First-principles data

KCuTe (potassium copper telluride) in P6₃/mmc, hexagonal, Pb replacing Cu, 1 out of 8 by BEEF-vdW (remark: doubtful: the moment doesn't fit the electron count, so bands are partly filled on this k-mesh) -> computed widest DOS gap near the Fermi level EF 0.374 eV, computed HOMO-LUMO energy gap ΔEHL 0.000 eV